DFT results

DFT (PBEsol) predicts that Ir_5 cluster on the clean m-HfO2(-111) surface (without surface reaction) (remark: the same calculation in r2SCAN+rVV10 missed its lab check; the flat form isn't level) has an energy of the heaped or upright form less the flat-lying form of -0.85 eV.
HSE06 at r²SCAN's lattice gives a vacancy of As next to interstitial H in zinc-blende AlAs [F-43m] (charge -2, Cs symmetry, local vibrational mode: the highest of 4, mainly a stretch of Al-H) (remark: rough, as the stretch pulls hard on its neighbours) an ω_harm (64-site cell, 1 k-point) of 1853 cm^-1.
HSE06 on r²SCAN geometries gives an O atom (bonded to 1 In, 1 Ga and 1 Zn; 3.72 Å from the defect) at an O vacancy (charge +2; the missing O was bonded to 2 In and 2 Zn; nearest metals Zn at 1.8 Å, Zn at 2.1 Å, In at 2.3 Å, In at 2.7 Å and Ga at 3.3 Å) in amorphous phase of In-Ga-Zn-O with 2:1:1 cation stoichiometry (remark: such values missed their lab check; a learned potential made the glass; includes a lasting rearrangement of the glass) a ¹⁷O QCC (C_Q) of 5.21 MHz.
LAK + Landauer transport predicts that the Σ59 (553)[1-10] symmetric tilt grain boundary in fcc Ir (remark: the same calculation in r2SCAN missed its lab check) has a specific resistance of 0.586 fΩ m², an average probability of electron reflection of 52.7 % and a Landauer conductance per unit area of 0.8991 ×10¹⁵ S/m².
ωB97M-V/C-PCM//B3LYP-D4 predicts that the Si–Cl bond-breaking reaction between the F⁻ anion and Si(OH)3-Cl with water as solvent (3 additional explicit water molecules, 1 M etchant, direct pathway without an adduct, not the lowest path found) (remark: this method missed its lab check) has a largest free energy barrier at 25 °C measured from the reactants or any preceding minimum of 28.2 kJ/mol.
LAK on r²SCAN geometries predicts that an O atom (bonded to 2 In and 2 Zn at 2.01 to 2.23 Å) in a-In-Zn-O (cation ratio In:Zn = 1:1) (defect-free quenched configuration #2) (remark: such values missed their lab check; a learned potential made the glass) has a ¹⁷O QCC (C_Q) of -3.13 MHz.
HSE06 on r²SCAN geometries gives a Ga atom (bonded to 4 O; 3.11 Å from the defect) at interstitial H (charge -1; as H on metal; nearest metals Ga at 1.6 Å, Zn at 1.8 Å, Zn at 2.9 Å, Ga at 3.1 Å and Zn at 3.5 Å) in amorphous InGaZnO4 (remark: such values missed their lab check; a learned potential made the glass; usually not the lowest form at this charge; includes a lasting rearrangement of the glass) a ⁷¹Ga QCC (C_Q) of 28.2 MHz.
ωB97M-V/SMD//B3LYP-D4 gives the aqueous cleavage of the Si-N bond of Si(NH2)(OH)2-NH2 (a cluster model of silicon nitride) by HF (3 further explicit waters, etchant at 1 mol/L, associative path) (remark: this method missed its lab check; ωB97M-V's Si-N barriers are far below those from measured etch rates) a largest free energy barrier at 25 °C measured from the reactants or any preceding minimum of 24.0 kJ/mol and a log10 of the Eyring rate constant per bond (s⁻¹) at 25 °C and 1 M etchant of 8.6.